Simulation summary

Ni5Ti (space group C2/m, monoclinic) by HSEsol → mean atomic volume 10.7 Å3/atom
CaSn2S3 (space group P-3m1), at 3 GPa by r2SCANh+SOC → absorption edge at α = 10 μm⁻¹ 2.207 eV, optical reflectivity at a wavelength of 589 nm 37.02 %, refractive index at 589 nm 4.074, extinction coefficient at 589 nm 0.359, refractive index at 193 nm 1.336, extinction coefficient at 193 nm 2.205
AlCeGa3Ni (space group Cmcm, orthorhombic) by LDA (remark: doubtful: it includes the strain energy of another functional's geometry) → E_form -0.54 eV atom⁻¹
Co2La2Mg (space group Cmmm, orthorhombic), ferromagnetic (001) sheets with alternating magnetization by PBEsol → ρ 6.083 g/cc, mean nearest-neighbour distance 2.669 Å
Co4CuMo (space group I422, tetragonal) by PET-OMat-S (machine-learned potential) → mean atomic volume 12.5 Å3/atom
ordered Mg0.5Hg0.5Te (space group Amm2, orthorhombic) by r2SCAN → mean atomic volume 34.6 Å3/atom
AlGaIn2Zr4 (space group Cmmm, orthorhombic), biaxially strained by -2% in the (001) plane by PET-OMat-S (machine-learned potential) → mean atomic volume 20.3 Å3/atom
CuGa2PS2 (space group I-4m2, tetragonal), uniaxially strained by +1.5% along [001] by LDA → mean atomic volume 18.6 Å3/atom
Ni5V (space group Cmmm, orthorhombic) by PBEsol+DMFT → maximum long-time d-shell magnetic moment in the paramagnetic phase 0.200 Bohr magnetons, maximum equal-time d-shell moment 1.896 Bohr magnetons, QP mass enhancement 1.539
PdY2Zn (space group P4/mmm, tetragonal) by HSE06 → E_form -0.72 eV atom⁻¹
CdO6ReSr2 (space group Fm-3m, cubic) by r2SCAN+D3(BJ) → mean atomic volume 13.7 Å3/atom
Bi8NiRh2Zn (space group I4/mmm, tetragonal) by PET-OMat-S (machine-learned potential) → K0 63 GPa
OY2 (space group P-3m1, trigonal) by PBEsol → density of states within about 0.2 eV of the Fermi energy 1.029 states/eV per atom, mean carrier speed at the Fermi energy 2.747 10⁵ m/s, modulus of rigidity (Hill average) 33.84 GPa, aggregate Young's modulus Y (VRH) 89.62 GPa, elastic constant C11 164.3 GPa, elastic constant C12 40.85 GPa
SeSnTe (space group P2_1/m, monoclinic) by r2SCAN+D3(BJ) → ρ 6.103 g/cc, mean nearest-neighbour distance 2.798 Å, a-axis length 6.207 Å, lattice parameter b 4.101 Å, lattice constant c 7.107 Å, conventional unit cell angle β 101.9 degrees
S8TaV2W (space group Pmm2, orthorhombic), FM by rev-vdW-DF2 → magnetic moment 0.10 μB/atom
Al3Ca3NbO14Sn2 (space group P321, trigonal) by LDA → mh* (harmonic average over directions) 3.144 mₑ
Lu2O7TaY (space group Cmcm, orthorhombic), +2.25% biaxial strain parallel to (001), zero out-of-plane strain by HSE06 → calculated E_gap 5.07 eV
chalcopyrite cadmium germanium phosphide, +2.4% biaxial strain parallel to (110), zero out-of-plane strain by LDA → calculated direct band gap 0.417 eV [measured: unstrained CdGeP2 (I-42d): band gap 1.8 eV (0 K)]
hexagonal yttria (space group P-3m1, trigonal), uniaxially strained by -2% along [11-20] by rMGGAC → calculated direct band gap 5.378 eV [measured: unstrained Y2O3 (Ia-3): band gap 5.6 eV (approximate)]
cadmium sulphide (space group P6_3mc, hexagonal), initial space group P63mc by GW (G0W0@PBE) → calculated E_gap 1.91 eV [measured: CdS (hexagonal (greenockite)): band gap 2.42 eV (direct)]
CdCr2O6V (space group R3, rhombohedral), 75% unlike-species pairs, R3 ordering by PET-OMat-S (machine-learned potential) → mean atomic volume 11.0 Å3/atom
ordered Sn0.1Ge0.1Si0.8 (space group Imm2, orthorhombic) by HSE06 → mean atomic volume 21.6 Å3/atom
SSe5Te4Ti5 (space group P3m1, trigonal) by r2SCAN+D3(BJ) → density of states within about 0.4 eV of the Fermi energy 0.434 states/eV per atom
Co4In3Mn (space group R-3m, rhombohedral) by HSE06 → calculated E_gap 0.00 eV
Cu6GeSc2 (space group C2/m, monoclinic), uniaxially strained by -1.5% along [100] by r2SCAN (remark: doubtful) → E_strained − E_unstrained 1.723 meV/atom
TlYbSe2 (space group P63/mmc) by HSE06 → mean atomic volume 28.1 Å3/atom
HfNbO6Pb2 (space group P4/mmm, tetragonal) by OFR2 (remark: doubtful) → density of states within about 0.2 eV of the Fermi energy 0.421 states/eV per atom
AuNi2Zn (space group P4/mmm, tetragonal), P = 5 GPa by PBEsol → volume strain εV -2.497 %
CsH2O8P2Sc (space group P2_1/c, monoclinic), uniaxially strained by +4.5% along [100] by PBEsol → calculated E_gap 4.90 eV
CGa2Ti6 (space group P4/mmm, tetragonal) by PBEsol → E_form -0.52 eV atom⁻¹
FeNiF6 (space group R-3), at 4 GPa by PBEsol → magnetic moment 0.75 μB/atom
Cd4S4SeZn (space group P1, triclinic) by PET-OMat-S (machine-learned potential) → E_form -0.67 eV atom⁻¹